r²SCAN on HSE06 geometries gives Cr<sub>Ga</sub> in zinc-blende gallium phosphide (charge -2, spin 5/2, about Td symmetry, nucleus: Ga with 4 P at 2.36 to 2.37 Å, 5.44 Å from the atom with the most spin, mean of 6 alike) a Voronoi spin population of the atom of 0.001 electrons. HSE06 predicts that the (Bi<sub>Si</sub> + Te<sub>Si</sub>) complex in silicon-I (charge 0, spin 1/2, about C3v symmetry, nucleus: Si with 3 Si at 2.33 to 2.34 Å and 1 Te at 2.58 Å, with the most spin, mean of 3 alike) (remark: probably depends on the cell's size) has a Voronoi spin population of the atom of 0.090 electrons, an atomic s spin population ρ<sub>s</sub> (PAW sphere) of 0.002 electrons and a p-projected spin magnetization within the atom's PAW sphere of 0.030 electrons. HSE06 predicts that the (S<sub>O</sub> + Sn<sub>Hf</sub>) complex in monoclinic hafnium oxide (#14) (charge +1, spin 1/2, on the O site with 3 Hf at a mean 2.08 Å, about C1 symmetry, nucleus: Hf with 6 O at 2.03 to 2.23 Å and 1 S at 2.82 Å, 2.82 Å from the atom with the most spin) (remark: this charge is never the stable one) has a Voronoi spin population of the atom of 0.033 electrons, a p-projected spin magnetization within the atom's PAW sphere of 0.002 electrons and an integrated d spin density inside the atomic PAW sphere of 0.014 electrons. r²SCAN on HSE06 geometries gives Mn<sub>Si</sub> in 3C-silicon carbide (#216) (3C polytype, charge 0, spin 3/2, about Cs symmetry, nucleus: C with 3 Si at 1.87 to 1.89 Å and 1 Mn at 1.97 Å, 1.97 Å from the atom with the most spin, mean of 2 alike) a Voronoi spin population of the atom of -0.105 electrons. r²SCAN on HSE06 geometries predicts that the (Al<sub>Zr</sub> + N<sub>O</sub>) complex in HZO (#7) (polar orthorhombic phase, Hf and Zr in alternate (001) planes, charge +1, spin 1/2, on the O site with 1 Hf and 2 Zr at a mean 2.11 Å, about C1 symmetry, nucleus: Hf with 6 O at 2.03 to 2.20 Å and 1 N at 2.34 Å, 2.34 Å from the atom with the most spin) has a Voronoi spin population of the atom of -0.010 electrons. HSE06 predicts that Rh<sub>Ga</sub> in wurtzite gallium nitride (charge 0, spin 1, about C3v symmetry, nucleus: Ga with 4 N at 1.94 to 1.96 Å, 3.22 Å from the atom with the most spin, mean of 3 alike) has a Voronoi spin population of the atom of 0.005 electrons, an atomic s spin population ρ<sub>s</sub> (PAW sphere) of 0.002 electrons and a p-projected spin magnetization within the atom's PAW sphere of 0.004 electrons. HSE06 predicts that the (Cl<sub>O</sub> + Si<sub>Zr</sub>) complex in monoclinic zirconia (#14) (charge 0, spin 1/2, on the O site with 3 Zr at a mean 2.09 Å, about C1 symmetry, nucleus: Si with 5 O at 1.72 to 1.86 Å and 1 Cl at 2.35 Å, part of the defect, 4.67 Å from the atom with the most spin) (remark: this charge is never the stable one) has a Voronoi spin population of the atom of 0.000 electrons. r²SCAN on HSE06 geometries predicts that Tc<sub>Ti</sub> in rutile titanium dioxide (#136) (charge 0, spin 3/2, about D2h symmetry, nucleus: Ti with 6 O at 1.93 to 2.00 Å, 3.57 Å from the atom with the most spin, mean of 4 alike) has a Voronoi spin population of the atom of 0.019 electrons.